oxidative addition reaction Ru(CH2CHCHCH2)(CO)2 + SiH2Cl2 → RuH(CH2CHCHCH2)(SiHCl2)(CO)2 in the gas phase by PW6B95-D3(BJ)//ωB97X-D3(BJ) (remark: the same calculation in ωB97M-V missed its lab check on transition metals' reaction enthalpies; a species has a lower, rearranged form; the path may end in a higher isomer of the product) → enthalpy of reaction at 298 K -110.7 kJ/mol
vapor-phase abstraction reaction of SiH3N(CH3)2 with chlorine atoms producing SiH2N(CH3)2 and HCl by PBE0-D3(BJ)//ωB97X-D3(BJ) → enthalpy of reaction at 298 K -70.7 kJ/mol
the gas-phase abstraction Ni(tmeda)Cl2 + H → Ni(CH3N(CH3)CH2CHN(CH3)CH3)Cl2 + H2, tmeda: tetramethylethylenediamine by PW6B95-D3(BJ)//ωB97X-D3(BJ) (remark: the same calculation in ωB97M-V missed its lab check on transition metals' reaction enthalpies; spin-contaminated) → enthalpy of reaction at 298 K -81.8 kJ/mol
gas-phase reaction AlH2(dmap) → AlH(dmap) + H, dmap: 1-dimethylamino-2-propoxide by r2SCAN+rVV10//PBE0-D3(BJ) (remark: not checked against measurements) → reaction enthalpy at 298 K 353.2 kJ/mol
bimolecular gas-phase abstraction step SiH3 + TaF5 → SiH3F + TaF4 by PBE0-D3(BJ)//ωB97X-D3(BJ) (remark: the same calculation in ωB97M-V missed its lab check on transition metals' reaction enthalpies; strong spin-orbit coupling is left out) → enthalpy of reaction at 298 K -41.0 kJ/mol
protolytic ligand substitution of TaCl5(g) with HN(CH3)2(g) that produces Ta(N(CH3)2)Cl4(g) and releases HCl(g) by ωB97M-V//ωB97X-D3(BJ) (remark: this method missed its lab check on transition metals' reaction enthalpies) → enthalpy of reaction at 298 K 1.6 kJ/mol, reaction free energy ΔG at 100 °C and 1 bar 4.6 kJ/mol, reaction free energy ΔG at 200 °C and 1 bar 5.5 kJ/mol, reaction free energy ΔG at 300 °C and 1 bar 6.3 kJ/mol, reaction free energy ΔG at 400 °C and 1 bar 7.0 kJ/mol
gas-phase reaction Ni(tmeda)Cl2 → Ni(CH3N(CH2)CH2CH2N(CH3)CH3)Cl + HCl, tmeda: tetramethylethylenediamine by optB88-vdW//PBE0-D3(BJ) (remark: not checked against measurements; a ground state's spin is unsure) → reaction enthalpy at 298 K 199.8 kJ/mol
homogeneous gas reaction SiCl(CH3)3 + SiH2 → CH3Si(CH3)2SiH2Cl (bond insertion) by PW6B95-D3(BJ)//ωB97X-D3(BJ) → enthalpy of reaction at 298 K -206.7 kJ/mol
gas-phase addition reaction of WO2Cl2 with BH3 giving WH(O)(BH2O)Cl2 by ωB97M-V//ωB97X-D3(BJ) (remark: not checked against measurements) → enthalpy of reaction at 298 K -99.4 kJ/mol, reaction free energy ΔG at 100 °C and 1 bar -50.6 kJ/mol, reaction free energy ΔG at 200 °C and 1 bar -37.0 kJ/mol, reaction free energy ΔG at 300 °C and 1 bar -23.5 kJ/mol, reaction free energy ΔG at 400 °C and 1 bar -10.0 kJ/mol
gas-phase abstraction TiCpCl3 + H → TiCpCl2 + HCl by CCSD(T)//ωB97X-D3(BJ) (remark: the same calculation in ωB97M-V missed its lab check on transition metals' reaction enthalpies) → enthalpy of reaction at 298 K -77.7 kJ/mol
the gas-phase reaction Nb(NtBu)(NMe2)3 → Nb(NtBu)H(NMe2)2 + MeN=CH2 by ωB97M-V//PBE0-D3(BJ) (remark: not checked against measurements) → reaction enthalpy at 298 K 177.4 kJ/mol, reaction free energy at 298 K and 1 bar 122 kJ/mol, reaction free energy at 500 K and 1 bar 82 kJ/mol, reaction free energy at 700 K and 1 bar 43 kJ/mol
the gas-phase reaction PH2Ph → PH + C6H6 by r2SCAN-D4//PBE0-D3(BJ) (remark: not checked against measurements; a structure keeps a stray imaginary mode) → reaction enthalpy at 298 K 188.6 kJ/mol
gas-phase reaction Cu(P(CH3)3)(acac) → Cu(P(CH3)3) + acac, acac: acetylacetonate by RPBE//PBE0-D3(BJ) (remark: not checked against measurements) → reaction enthalpy at 298 K 358.6 kJ/mol
gas-phase reaction Al(CH3CH2CH2CH2)(CH3)2 → Al(C2H4)(CH3)2 + C2H5 by PBE0-D3(BJ) (remark: not checked against measurements) → reaction enthalpy at 298 K 300.1 kJ/mol, reaction entropy ΔS at T = 298 K and p = 1 bar 195 J/(mol K)
gas-phase reaction PMe3 + H2O → PMe2(OH) + CH4 by ωB97M(2)//PBE0-D3(BJ) (remark: not checked against measurements) → reaction enthalpy at 298 K -41.1 kJ/mol
the gas-phase reaction CH2F2 → CHF + HF by CCSD(T)//PBE0-D3(BJ) (remark: not checked against measurements) → reaction enthalpy at 298 K 321.9 kJ/mol
gas-phase reaction PF3 → PF2 + F by PBE0-D3(BJ) → reaction enthalpy at 298 K 527.4 kJ/mol, reaction entropy ΔS at T = 298 K and p = 1 bar 148 J/(mol K)
the gas-phase abstraction RhCl(CO)2 + SiCl3 → Rh(CO)2 + SiCl4 by ωB97M-V//ωB97X-D3(BJ) (remark: this method missed its lab check on transition metals' reaction enthalpies) → enthalpy of reaction at 298 K -112.4 kJ/mol, reaction free energy ΔG at 100 °C and 1 bar -101.0 kJ/mol, reaction free energy ΔG at 200 °C and 1 bar -97.9 kJ/mol, reaction free energy ΔG at 300 °C and 1 bar -94.9 kJ/mol, reaction free energy ΔG at 400 °C and 1 bar -91.9 kJ/mol
the gas-phase reaction SiMe(OMe)3 + H2O → SiMe(OH)(OMe)2 + MeOH by r2SCAN-D4//PBE0-D3(BJ) (remark: not checked against measurements) → reaction enthalpy at 298 K 0.6 kJ/mol
gas-phase reaction SnH3(OMe) → SnH2 + MeOH by r2SCAN-D4//PBE0-D3(BJ) (remark: not checked against measurements) → reaction enthalpy at 298 K 103.6 kJ/mol
oxidative addition reaction Pt(PF3)3 + HCl → PtHCl(PF3)3 in the gas phase by PW6B95-D3(BJ)//ωB97X-D3(BJ) (remark: the same calculation in ωB97M-V missed its lab check on transition metals' reaction enthalpies; the path may end in a higher isomer of the product) → enthalpy of reaction at 298 K -9.7 kJ/mol
gas-phase reaction Al(MeCp)Cl2 → AlCl2 + MeCp by optB88-vdW//PBE0-D3(BJ) (remark: not checked against measurements) → reaction enthalpy at 298 K 294.5 kJ/mol
protolytic elimination of HF from TiF4 + HI to form TiF3I in the gas phase by CCSD(T)//ωB97X-D3(BJ) (remark: the same calculation in ωB97M-V missed its lab check on transition metals' reaction enthalpies) → enthalpy of reaction at 298 K 34.7 kJ/mol
gas-phase reaction InF3 + H2S → InF2(SH) + HF by r2SCAN-D4//PBE0-D3(BJ) (remark: not checked against measurements) → reaction enthalpy at 298 K -45.4 kJ/mol
gas-phase reaction CH3C(O)NCH2 → CH3CO + CH2N by r2SCAN-D4//PBE0-D3(BJ) (remark: not checked against measurements) → reaction enthalpy at 298 K 288.2 kJ/mol
gas-phase protolysis Sc(N(CH3)2)3 + HCl → Sc(N(CH3)2)2Cl + HN(CH3)2 by ωB97M-V//ωB97X-D3(BJ) (remark: this method missed its lab check on transition metals' reaction enthalpies) → enthalpy of reaction at 298 K -128.8 kJ/mol, reaction free energy ΔG at 100 °C and 1 bar -140.1 kJ/mol, reaction free energy ΔG at 200 °C and 1 bar -143.3 kJ/mol, reaction free energy ΔG at 300 °C and 1 bar -146.4 kJ/mol, reaction free energy ΔG at 400 °C and 1 bar -149.4 kJ/mol
gas-phase reaction ZnCp2 + H2O → ZnCp(OH) + CpH by CCSD(T)//PBE0-D3(BJ) (remark: not checked against measurements) → reaction enthalpy at 298 K 15.9 kJ/mol
CH3CH2I oxidative addition to [Ru(dmbd)(CO)2] forming [Ru(C2H5)(dmbd)I(CO)2] in the gas phase, dmbd: 2,3-dimethylbutadiene by PW6B95-D3(BJ)//ωB97X-D3(BJ) (remark: the same calculation in ωB97M-V missed its lab check on transition metals' reaction enthalpies) → enthalpy of reaction at 298 K -91.9 kJ/mol
gas-phase ligand exchange Pt(MeCp)(CH3)3 + AlCl3 → Pt(MeCp)(CH3)2Cl + Al(CH3)Cl2 by ωB97M-V//ωB97X-D3(BJ) (remark: not checked against measurements) → enthalpy of reaction at 298 K 62.8 kJ/mol, reaction free energy ΔG at 100 °C and 1 bar 58.7 kJ/mol, reaction free energy ΔG at 200 °C and 1 bar 57.5 kJ/mol, reaction free energy ΔG at 300 °C and 1 bar 56.3 kJ/mol, reaction free energy ΔG at 400 °C and 1 bar 55.0 kJ/mol
gas-phase reaction GeMe3(O2CH) → GeHMe3 + CO2 by PBE0-D3(BJ) (remark: not checked against measurements) → reaction enthalpy at 298 K 42.3 kJ/mol, reaction entropy ΔSr (298 K, 1 bar) 135 J/(mol K)
the gas-phase ligand exchange Rh(CH2CHCH2)3 + SiH2I2 → Rh(CH2CHCH2)2I + SiH2ICH2CHCH2 by PBE0-D3(BJ)//ωB97X-D3(BJ) (remark: not checked against measurements) → enthalpy of reaction at 298 K -15.0 kJ/mol
gas-phase reaction SiH3CH2CHCH2 → SiH3CHCHCH2 + H by ωB97M-V//PBE0-D3(BJ) (remark: not checked against measurements) → reaction enthalpy at 298 K 356.4 kJ/mol